Calculated properties

| Compound | System | Functional | Remark | ΔE vs. the mean of the q+1 and q−1 charge states (state q never stable if ΔE > 0) [eV] |
|---|---|---|---|---|
| amorphous Ga-Zn oxide (Ga:Zn = 1:2) | O vacancy holding one H (charge 0; as H on metal; the missing O was bonded to 1 Ga and 3 Zn; nearest metals Ga at 2.0 Å, Zn at 2.0 Å, Zn at 2.5 Å, Zn at 2.5 Å and Zn at 2.8 Å) | HSE06 | not checked against measurements; a learned potential made the glass | 1.29 |